Computed values

crystal	space group	system	theory	result
CsRbAg6Te3S	Cm	-	GGA-PBEsol	ΔHf -0.32 eV per atom
KYIn2I6	#146	-	r2SCAN0	calculated maximum bandgap in the neighbourhood of the Fermi energy 4.277 eV; calculated electronic gap between occupied and empty levels 4.277 eV
ThCuAsO	P4/nmm	-	GGA-PBEsol	ΔHf -1.99 eV per atom
HfMoSn2Se8	-	two-dimensional crystal	MS1	N(E) within ~0.4 eV of EF 0.450 states/eV per atom
RbTe	#189	Bi substitutional on Te (Bi_Te) (site 2 of 2), 1/18 substitution	r2SCAN+rVV10	net spin magnetic moment per cell 1 Bohr magnetons; maximum spin magnetic moment on a single atom 0.389 Bohr magnetons
MgZnSi2O6 (110) surface	#15	12.9 Å thin film	HSE12	calculated minimum direct band gap 5.664 eV
Cs2WO2F4 (010) surface	#12	6.1 Å thin film	HSE	electron affinity χ 1.99 eV
InAuZrTe3 (010) surface	#63	14.9 Å thin film	r²SCAN	average nearest-neighbour interatomic distance 2.869 angstrom; vertical distance between the film's topmost and bottommost nuclei 14.08 angstrom; minimum nearest-neighbour distance 2.707 angstrom